Simulation summary

crystal  symmetry  system  functional  result
PdNiAl3(11-20)  P3m1, No. 156  t_film = 4.1 Å  LDA  density of electronic states g(E) within roughly 0.2 eV on either side of the Fermi level 0.538 states/eV per atom
W2SiGe3(010)  Amm2, No. 38  t_film = 9.4 Å  PBE  density of electronic states g(E) within roughly 0.2 eV on either side of the Fermi level 0.576 states/eV per atom
rock-salt HfN  Fm-3m  -  LDA  density of electronic states g(E) within roughly 0.4 eV on either side of the Fermi level 0.295 states/eV per atom
TiTa2NbAl12  Pmmm, No. 47  Ta-site Zr, 1 of 4 replaced  r2SCAN  lattice constant a 3.841 Å; b 7.676 Å; length of lattice vector c 8.604 Å; average distance from the dopant site to its 12 nearest neighbors 2.855 Å; relative change in mean atomic volume 1.325 %